DFT-PBEsol gives NaCl a cell parameter a of 5.604 angstrom, a calculated density of 2.206 g cm⁻³, a mean nearest-neighbour distance of 2.802 angstrom and an average nearest-neighbor distance around Cl (CN = 6) of 2.802 angstrom. In the lab, it shows a = 5.643 Å and a density of 2.163 g/cm³ (cubic, single crystal, 298 K).